Computed values

When Ba₂Ir₃Pt [C2/m] is calculated with BLYP (remark: doubtful: it includes the strain energy of another functional's geometry), the energy relative to the R-3m order is -2.540 meV/atom.
We ran DFT-LDA on Au₂SnSb [P4/mmm] (remark: doubtful: it includes the strain energy of another functional's geometry) and found that its energy relative to the R-3m order is 1.856 meV/atom.